## amorphous In-Ga-Zn-O (In:Ga:Zn = 3:1:1), O atom (neighbours Ga at 1.85 Å (which has 4 O), In at 2.10 Å (5 O), In at 2.19 Å (6 O)), defect-free, melt-quenched sample 2, broadened by 1 eV, energy scale aligned to the experimental peak of ZnO
r2SCAN with half a core hole results
remark: such values missed their lab check; a learned potential made the glass
photon energy at which the O K-edge absorption cross section first reaches 0.25 Mb: 531.95 eV
O K-edge XAS centroid (528–548 eV): 538.45 eV
position of the 1st of 2 absorption peaks at the O K edge: 534.6 eV
O K-edge photoabsorption peak location (no. 2 of 2): 537.4 eV

## low-density a-InGaZnO<sub>4</sub> (ρ = 4.75 g/cm³), O atom (neighbours Ga at 1.81 Å (which has 4 O), In at 2.04 Å (4 O), Zn at 2.40 Å (5 O); 3.43 Å from the defect) at an O vacancy (charge 0; the missing O was bonded to 1 In and 2 Zn; nearest metals In at 2.0 Å, Zn at 2.2 Å, Zn at 2.6 Å, Ga at 3.1 Å and Ga at 3.3 Å), spectrum broadened by 1 eV, photon energies calibrated using the experimental ZnO peak
r2SCAN with half a core hole results
remark: such values missed their lab check; a learned potential made the glass; includes a lasting rearrangement of the glass
photon energy at which the O K-edge absorption cross section first reaches 0.25 Mb: 530.88 eV
O K-edge XAS centroid (528–548 eV): 538.31 eV
position of the 1st of 2 absorption peaks at the O K edge: 532.5 eV
O K-edge photoabsorption peak location (no. 2 of 2): 535.5 eV

## amorphous InZnO_x (In/Zn = 1/3), O atom (neighbours Zn at 2.05 Å (which has 4 O), Zn at 2.05 Å (4 O), Zn at 2.13 Å (3 O), In at 2.16 Å (5 O); 1.91 Å from the defect) at an O vacancy (charge 0; the missing O was bonded to 1 In and 3 Zn; nearest metals Zn at 1.4 Å, Zn at 1.8 Å, In at 2.0 Å, Zn at 2.5 Å and Zn at 3.1 Å), spectrum broadened by 1 eV, photon energies calibrated using the experimental ZnO peak
LAK with a full core hole on r2SCAN geometries results
remark: such values missed their lab check; a learned potential made the glass; the structure isn't a minimum in HSE06
photon energy at which the O K-edge absorption cross section first reaches 0.25 Mb: 530.97 eV
O K-edge XAS centroid (528–548 eV): 538.19 eV
position of the 1st of 2 absorption peaks at the O K edge: 535.0 eV
O K-edge photoabsorption peak location (no. 2 of 2): 546.2 eV

## amorphous In-Ga-Zn-O (In:Ga:Zn = 1:1:4), O atom (neighbours Zn at 1.90 Å (which has 4 O), Zn at 1.90 Å (4 O), In at 2.10 Å (5 O)), defect-free, melt-quenched sample 1, broadened by 1 eV, energy scale aligned to the experimental peak of ZnO
r2SCAN with half a core hole results
remark: such values missed their lab check; a learned potential made the glass
photon energy at which the O K-edge absorption cross section first reaches 0.25 Mb: 531.46 eV
O K-edge XAS centroid (528–548 eV): 538.70 eV
position of the 1st of 5 absorption peaks at the O K edge: 532.7 eV
O K-edge photoabsorption peak location (no. 2 of 5): 534.3 eV
O K-edge photoabsorption peak location (no. 3 of 5): 535.9 eV
O K-edge XANES peak energy (peak 4 of 5): 540.0 eV

## amorphous In-Ga-Zn oxide (In:Ga:Zn = 1:3:6), O atom (neighbours Ga at 1.86 Å (which has 4 O), Zn at 1.95 Å (4 O), In at 2.15 Å (5 O)), defect-free, quenched sample 1, 1 eV broadening, energy scale calibrated to ZnO's measured peak
r2SCAN with a full core hole results
remark: such values missed their lab check; a learned potential made the glass
photon energy at which the O K-edge absorption cross section first reaches 0.25 Mb: 531.62 eV
O K-edge XAS centroid (528–548 eV): 538.60 eV
position of the 1st of 3 absorption peaks at the O K edge: 533.6 eV
O K-edge photoabsorption peak location (no. 2 of 3): 537.2 eV
O K-edge photoabsorption peak location (no. 3 of 3): 543.8 eV

## amorphous In-Ga-Zn oxide (In:Ga:Zn = 2:1:2), O atom (neighbours Zn at 1.95 Å (which has 5 O), Zn at 2.10 Å (5 O), Zn at 2.11 Å (5 O), In at 2.22 Å (6 O)), defect-free, quenched sample 3, 1 eV broadening, energy scale calibrated to ZnO's measured peak
r2SCAN with a full core hole results
remark: such values missed their lab check; a learned potential made the glass
photon energy at which the O K-edge absorption cross section first reaches 0.25 Mb: 531.66 eV
O K-edge XAS centroid (528–548 eV): 538.45 eV
position of the 1st of 4 absorption peaks at the O K edge: 533.9 eV
O K-edge photoabsorption peak location (no. 2 of 4): 538.0 eV
O K-edge photoabsorption peak location (no. 3 of 4): 539.7 eV
O K-edge XANES peak energy (peak 4 of 4): 543.7 eV

## amorphous In-Ga-Zn-O (In:Ga:Zn = 2:1:1), O atom (neighbours In at 2.08 Å (which has 5 O), In at 2.11 Å (6 O), In at 2.14 Å (5 O)), defect-free, melt-quenched sample 1, broadened by 1 eV, energy scale aligned to the experimental peak of ZnO
LAK with a full core hole on r2SCAN geometries results
remark: such values missed their lab check; a learned potential made the glass
photon energy at which the O K-edge absorption cross section first reaches 0.25 Mb: 531.49 eV
O K-edge XAS centroid (528–548 eV): 538.47 eV
position of the 1st of 2 absorption peaks at the O K edge: 533.2 eV
O K-edge photoabsorption peak location (no. 2 of 2): 540.3 eV

## amorphous In-Zn oxide (In:Zn = 1:1), O atom (neighbours Zn at 1.93 Å (which has 4 O), In at 2.04 Å (5 O), In at 2.13 Å (6 O)), defect-free, quenched sample 1, 1 eV broadening, energy scale calibrated to ZnO's measured peak
r2SCAN with half a core hole results
remark: such values missed their lab check; a learned potential made the glass
photon energy at which the O K-edge absorption cross section first reaches 0.25 Mb: 531.22 eV
O K-edge XAS centroid (528–548 eV): 538.47 eV
position of the 1st of 4 absorption peaks at the O K edge: 533.0 eV
O K-edge photoabsorption peak location (no. 2 of 4): 534.6 eV
O K-edge photoabsorption peak location (no. 3 of 4): 538.5 eV
O K-edge XANES peak energy (peak 4 of 4): 547.3 eV

## amorphous In-Ga oxide (In:Ga = 3:1), O atom (neighbours Ga at 1.85 Å (which has 5 O), Ga at 1.92 Å (5 O), In at 2.19 Å (6 O)), defect-free, quenched sample 4, 1 eV broadening, energy scale calibrated to ZnO's measured peak
r2SCAN with a full core hole results
remark: such values missed their lab check; a learned potential made the glass
photon energy at which the O K-edge absorption cross section first reaches 0.25 Mb: 532.37 eV
O K-edge XAS centroid (528–548 eV): 538.87 eV
position of the 1st of 3 absorption peaks at the O K edge: 534.9 eV
O K-edge photoabsorption peak location (no. 2 of 3): 538.4 eV
O K-edge photoabsorption peak location (no. 3 of 3): 546.1 eV

## amorphous In-Ga oxide (In:Ga = 1:1), mean spectrum of 8 random O atoms, defect-free, quenched sample 1, 1 eV broadening, energy scale calibrated to ZnO's measured peak
LAK with a full core hole on r2SCAN geometries results
remark: such values missed their lab check; a learned potential made the glass
photon energy at which the O K-edge absorption cross section first reaches 0.25 Mb: 531.59 eV
O K-edge XAS centroid (528–548 eV): 538.53 eV
position of the 1st of 2 absorption peaks at the O K edge: 534.4 eV
O K-edge photoabsorption peak location (no. 2 of 2): 538.3 eV

## amorphous-phase Ga<sub>2</sub>O<sub>3</sub>, O atom (neighbours Ga at 1.84 Å (which has 5 O), Ga at 1.86 Å (4 O), Ga at 1.97 Å (6 O)), defect-free, melt-quenched sample 3, broadened by 1 eV, energy scale aligned to the experimental peak of ZnO
r2SCAN with a full core hole results
remark: such values missed their lab check; a learned potential made the glass
photon energy at which the O K-edge absorption cross section first reaches 0.25 Mb: 532.63 eV
O K-edge XAS centroid (528–548 eV): 539.09 eV
position of the 1st of 2 absorption peaks at the O K edge: 534.8 eV
O K-edge photoabsorption peak location (no. 2 of 2): 540.0 eV

## amorphous In-Ga-Zn-O (In:Ga:Zn = 4:2:3), O atom (neighbours In at 2.03 Å (which has 6 O), In at 2.07 Å (5 O), In at 2.08 Å (5 O)), defect-free, melt-quenched sample 1, broadened by 1 eV, energy scale aligned to the experimental peak of ZnO
r2SCAN with a full core hole results
remark: such values missed their lab check; a learned potential made the glass
photon energy at which the O K-edge absorption cross section first reaches 0.25 Mb: 531.48 eV
O K-edge XAS centroid (528–548 eV): 538.67 eV
position of the 1st of 3 absorption peaks at the O K edge: 533.1 eV
O K-edge photoabsorption peak location (no. 2 of 3): 538.0 eV
O K-edge photoabsorption peak location (no. 3 of 3): 540.2 eV

## amorphous In-Ga-Zn-O (In:Ga:Zn = 3:1:2), O atom (neighbours Zn at 1.86 Å (which has 3 O), In at 2.17 Å (5 O), In at 2.21 Å (5 O), Zn at 2.35 Å (5 O)), defect-free, melt-quenched sample 3, broadened by 1 eV, energy scale aligned to the experimental peak of ZnO
r2SCAN with half a core hole results
remark: such values missed their lab check; a learned potential made the glass
photon energy at which the O K-edge absorption cross section first reaches 0.25 Mb: 531.37 eV
O K-edge XAS centroid (528–548 eV): 538.41 eV
position of the 1st of 2 absorption peaks at the O K edge: 533.6 eV
O K-edge photoabsorption peak location (no. 2 of 2): 538.0 eV

## amorphous In-Ga-Zn-O (In:Ga:Zn = 5:1:3), O atom (neighbours Zn at 1.86 Å (which has 4 O), In at 2.12 Å (5 O), In at 2.20 Å (6 O), Zn at 2.28 Å (5 O)), defect-free, melt-quenched sample 1, broadened by 1 eV, energy scale aligned to the experimental peak of ZnO
r2SCAN with half a core hole results
remark: such values missed their lab check; a learned potential made the glass
photon energy at which the O K-edge absorption cross section first reaches 0.25 Mb: 531.52 eV
O K-edge XAS centroid (528–548 eV): 538.71 eV
position of the 1st of 3 absorption peaks at the O K edge: 534.6 eV
O K-edge photoabsorption peak location (no. 2 of 3): 538.5 eV
O K-edge photoabsorption peak location (no. 3 of 3): 544.7 eV

## amorphous In2O3, O atom (neighbours In at 2.09 Å (which has 5 O), In at 2.12 Å (5 O), In at 2.23 Å (7 O)), defect-free, quenched sample 1, 1 eV broadening, energy scale calibrated to ZnO's measured peak
LAK with a full core hole on r2SCAN geometries results
remark: such values missed their lab check; a learned potential made the glass
photon energy at which the O K-edge absorption cross section first reaches 0.25 Mb: 530.97 eV
O K-edge XAS centroid (528–548 eV): 538.49 eV
position of the 1st of 4 absorption peaks at the O K edge: 532.8 eV
O K-edge photoabsorption peak location (no. 2 of 4): 536.5 eV
O K-edge photoabsorption peak location (no. 3 of 4): 539.4 eV
O K-edge XANES peak energy (peak 4 of 4): 546.2 eV

## amorphous In-Ga-Zn-O (In:Ga:Zn = 10:1:1), O atom (of a hydroxyl; neighbours In at 2.12 Å (which has 6 O), In at 2.27 Å (5 O), In at 2.31 Å (6 O); H at 1.002 Å; 1.0 Å from the defect) at interstitial H (charge +1; as a hydroxyl; nearest metals In at 2.7 Å, In at 2.7 Å, In at 2.8 Å, In at 2.8 Å and In at 2.9 Å), spectrum broadened by 1 eV, photon energies calibrated using the experimental ZnO peak
r2SCAN with a full core hole results
remark: such values missed their lab check; a learned potential made the glass
photon energy at which the O K-edge absorption cross section first reaches 0.25 Mb: 533.00 eV
O K-edge XAS centroid (528–548 eV): 539.62 eV
position of the 1st of 2 absorption peaks at the O K edge: 534.3 eV
O K-edge photoabsorption peak location (no. 2 of 2): 539.1 eV

## amorphous In-Ga-Zn-O (In:Ga:Zn = 5:1:6), O atom (neighbours In at 2.15 Å (which has 6 O), In at 2.17 Å (5 O), In at 2.22 Å (6 O), Zn at 2.34 Å (5 O)), defect-free, melt-quenched sample 1, broadened by 1 eV, energy scale aligned to the experimental peak of ZnO
r2SCAN with half a core hole results
remark: such values missed their lab check; a learned potential made the glass
photon energy at which the O K-edge absorption cross section first reaches 0.25 Mb: 530.89 eV
O K-edge XAS centroid (528–548 eV): 538.06 eV
position of the 1st of 3 absorption peaks at the O K edge: 533.0 eV
O K-edge photoabsorption peak location (no. 2 of 3): 537.2 eV
O K-edge photoabsorption peak location (no. 3 of 3): 538.7 eV

## amorphous In-Ga-Zn-O (In:Ga:Zn = 1:2:1), O atom (of a hydroxyl; neighbours Ga at 2.03 Å (which has 5 O), Ga at 2.05 Å (5 O), Zn at 2.22 Å (5 O); H at 0.981 Å; 0.98 Å from the defect) at interstitial H (charge +1; as a hydroxyl; nearest metals Ga at 2.4 Å, Ga at 2.4 Å, Zn at 2.4 Å, Ga at 2.7 Å and Zn at 2.9 Å), spectrum broadened by 1 eV, photon energies calibrated using the experimental ZnO peak
LAK with a full core hole on r2SCAN geometries results
remark: such values missed their lab check; a learned potential made the glass
photon energy at which the O K-edge absorption cross section first reaches 0.25 Mb: 533.70 eV
O K-edge XAS centroid (528–548 eV): 539.65 eV
position of the 1st of 3 absorption peaks at the O K edge: 536.7 eV
O K-edge photoabsorption peak location (no. 2 of 3): 539.2 eV
O K-edge photoabsorption peak location (no. 3 of 3): 541.5 eV

## amorphous In-Ga-Zn-O (In:Ga:Zn = 4:1:1), O atom (neighbours In at 2.06 Å (which has 5 O), In at 2.07 Å (6 O), In at 2.13 Å (6 O)), defect-free, melt-quenched sample 1, broadened by 1 eV, energy scale aligned to the experimental peak of ZnO
r2SCAN with half a core hole results
remark: such values missed their lab check; a learned potential made the glass
photon energy at which the O K-edge absorption cross section first reaches 0.25 Mb: 531.16 eV
O K-edge XAS centroid (528–548 eV): 538.38 eV
position of the 1st of 3 absorption peaks at the O K edge: 533.5 eV
O K-edge photoabsorption peak location (no. 2 of 3): 537.8 eV
O K-edge photoabsorption peak location (no. 3 of 3): 540.4 eV

## amorphous In-Ga-Zn-O (In:Ga:Zn = 1:3:2), O atom (neighbours Ga at 1.96 Å (which has 5 O), Zn at 1.97 Å (4 O), Zn at 1.98 Å (5 O), Zn at 2.06 Å (4 O); 3.55 Å from the defect) at an O vacancy (charge 0; the missing O was bonded to 1 In, 1 Ga and 2 Zn; nearest metals Ga at 1.4 Å, Zn at 1.4 Å, In at 2.5 Å, Zn at 2.7 Å and Zn at 3.4 Å), spectrum broadened by 1 eV, photon energies calibrated using the experimental ZnO peak
r2SCAN with half a core hole results
remark: such values missed their lab check; a learned potential made the glass
photon energy at which the O K-edge absorption cross section first reaches 0.25 Mb: 532.06 eV
O K-edge XAS centroid (528–548 eV): 539.28 eV
position of the 1st of 2 absorption peaks at the O K edge: 535.3 eV
O K-edge photoabsorption peak location (no. 2 of 2): 540.2 eV